Al2AsMgSbSe4 [#156] by vdW-DF3-opt2 => calculated bandgap energy 1.0 eV
intermetallic LiMgCo3Sn3 [#164] by r2SCAN => calculated bandgap energy 0.0 eV
rock-salt BaSe by HSE06 => calculated bandgap energy 2.8 eV; vs observed: band gap 3.42 eV (NaCl type, single crystal, 2 K, indirect, X conduction band to Gamma valence band)
tungsten beryllium boride W3Be4B4 [#71] by r2SCAN => calculated bandgap energy 0.0 eV
FeP4Si2 [#58] by r2SCAN+rVV10 => calculated bandgap energy 0.5 eV
Mo2O7Si2 [#14] by r2SCAN+U => calculated bandgap energy 4.0 eV
F6GeTi [#148] by HSE06 => calculated bandgap energy 5.2 eV
Sr2P [R-3m] by r2SCAN => calculated bandgap energy 0.0 eV